First-principles data

With r2SCAN+rVV10, we obtain for 2H-tungsten disulphide (P6$_3$/mmc, hexagonal) a formation energy of -0.98 eV/atom. Experiment gives it a formation enthalpy of -0.8962 eV/atom (C7, 298.15 K).

With DFT (PBEsol), we obtain for a neutral Mo vacancy (site 1 of 2) in Ta2Mo2CN3 (P3m1) (32-atom cell) an average DOS within approximately ±0.4 eV of the Fermi level of 0.404 states/eV per atom.

Calculations on the Al$_2$Cu(110) surface (Pmmm, orthorhombic) (d$_{slab}$ = 6.5 Å) with EAM (force field) yield a surface energy γ of 1.17 J m⁻².

Calculations on the copper iron selenide(11$\bar{2}$0) surface (P3m1, trigonal) (d$_{slab}$ = 5.9 Å) with DFT (PBE) yield a magnetic moment of 0.60 μB per atom.

Calculations on the (010) surface of Ge2STe (Cm) (6.0 Å film) with DFT (PBE) yield a calculated bandgap energy of 0.81 eV.

With HSE06 hybrid DFT, we obtain for the (11-20) surface of CdHgSTe (P3m1) (8.7 Å film) a calculated bandgap energy of 1.92 eV.

Calculations on AlC$_3$SiTi$_5$ (R3m, rhombohedral) with DFT-LDA yield an average DOS within approximately ±0.4 eV of the Fermi level of 0.329 states/eV per atom.

Calculations on a neutral vacant iron site (VFe) in FeMnNi (P3m1, trigonal) (27 atoms per supercell, pure elements as reference) with MACE-MPA-0 (machine-learned potential) yield a defect formation enthalpy ΔH$_f$ of 1.48 eV.

Calculations on an atomically thin sheet of SSeTi (P3m1, trigonal) (3 layers thick) with PBE+D3(BJ) (remark: doubtful) yield an electron work function of 5.53 eV.

With PBE+D3(BJ), we obtain for an atomically thin sheet of AsAuBiBr (R3m, rhombohedral) (3 layers thick) a cleavage energy of 0.46 J m⁻².

With DFT (PBE), we obtain for a neutral Sb-on-Zn antisite in ZnSnSb2 (I-42d) (32-atom cell) (remark: doubtful) a M$_{tot}$ per cell of 0.000 Bohr magnetons and a largest atomic spin magnetic moment of 0.000 Bohr magnetons.

With DFT (PBE), we obtain for a neutral vacant titanium site (VTi) (site 2 of 2) in GeSiTi$_2$ (Pmmm, orthorhombic) (32 atoms per supercell, pure elements as reference) a defect formation enthalpy ΔH$_f$ of 1.62 eV.

With DFT (PBE), we obtain for a molybdenum dopant on a tungsten site (MoW) in Nb$_3$W (Fm$\bar{3}$m, cubic) (1/8 substitution) an average DOS within approximately ±0.4 eV of the Fermi level of 1.038 states/eV per atom.

Calculations on the Al$_2$GaInP$_4$(010) surface (Cm, monoclinic) (d$_{slab}$ = 7.9 Å) with LAK yield an ionization energy of 5.96 eV.

Calculations on Al$_3$As$_2$Ga$_2$Sb$_3$ (Cm, monoclinic) with DFT-LDA yield a volume of 25.7 Å³/atom.

With SevenNet-0 (machine-learned potential), we obtain for an atomically thin sheet of 1T-titanium diselenide (P$\bar{3}$m1, trigonal) (1-layer-thick film) (remark: doubtful: it includes the strain energy of another functional's geometry) a formation energy of -1.14 eV/atom.